Simulation summary

crystal  symmetry  theory  result
Sr2CaSbBrCl2  P4/mmm  r2SCAN  volumetric mass density 3.330 g/cc; average nearest-neighbour interatomic distance 3.031 Å; lattice parameter a 6.362 Å; c 6.012 Å; mean bond length at the Br site for 4-fold coordination 3.181 Å; mean bond length at the Cl site for 4-fold coordination 3.093 Å
SrPbSeO6  P312  r2SCAN  volumetric mass density 6.050 g/cc; average nearest-neighbour interatomic distance 1.935 Å; lattice parameter a 5.306 Å; c 5.289 Å; ⟨d$_{NN}$⟩ (Se site, 6-fold coordination) 1.815 Å